crystal; space group; method; low-frequency dielectric constant; lab value
NdScO3; Pnma; r2SCAN meta-GGA; 24.2; static permittivity 27 (perovskite, polycrystal)
ceria (CeO2); -; r2SCAN+D4; 28.0; static permittivity 26 (bulk)
Al2BeO4; Pnma; r2SCAN meta-GGA; 8.8; static permittivity 8.93 (chrysoberyl)
GaSb; -; r2SCAN+D4; 16.3; static permittivity 15.2 (300 K)